First-principles data

* ZnO [P6₃mc, #186], cleavage along the (0001) plane, wurtzite structure, cut between atomic planes 1.98 Å apart, with Zn outermost on one side and O on the other: PBEsol on rescaled r2SCAN geometries (remark: not checked against measurements; may depend on the slab's thickness) relaxed cleavage energy (sum over both faces, 1×1 cell) 3.57 J/m^2, unrelaxed cleavage energy (total for both faces) 4.03 J/m^2